DFT results

When an isolated neutral Na–Rh atom pair (lowest electronic state found, unrestricted calculation) is calculated with scalar-relativistic r2SCAN, the net number of unpaired spins (2.4 Å apart) is 2.
When a Mo atom (in ClMoO2; bonded to 2 O and Cl, and to Cu of the surface) of the adsorbed product of the step MoO2Cl2 → MoO2Cl* + Cl* on clean Cu(111) surface (adsorbate coverage of 1.14 per nm²) is calculated with RPBE ΔSCF on r2SCAN+rVV10 geometries (remark: not checked against measurements; the product may have lower forms; less sure for a transition metal in a compound), the core-level Mo 3d5/2 binding-energy shift (relative to Mo bonded to 2 O and 2 Cl in gaseous MoO2Cl2, after adding the adsorbate-free surface's work function) is -5.16 eV.
When NH2 overlayer on Rh(211) (periodic surface cell of 1.07 square nanometres) is calculated with RPBE//rev-vdW-DF2 (remark: the surface itself rearranges; at best metastable in rev-vdW-DF2), the mean formation energy per adsorbate (17.8 per nm², against NH3(g) and H2(g)) is 1.09 eV.
We ran r²SCAN on an O atom (neighbours Zn at 1.86 Å (which has 3 O), Zn at 1.95 Å (4 O), In at 2.05 Å (5 O); 2.68 Å from the defect) at interstitial H (charge 0; as H on metal; nearest metals Zn at 1.6 Å, In at 2.1 Å, Zn at 3.2 Å, In at 3.5 Å and Ga at 3.6 Å) in low-density a-InGaZnO4 model with ρ = 4.75 g·cm⁻³ (remark: a learned potential made the glass; the structure isn't a minimum in HSE06; this form is never the stable one in HSE06) and found that its isotropic ¹⁷O hyperfine coupling is -23.2 MHz, its principal ¹⁷O hyperfine value (smallest in size) is 1.0 MHz, its principal ¹⁷O hyperfine value (middle in size) is 1.7 MHz and its principal ¹⁷O hyperfine value (largest in size) is -72.2 MHz.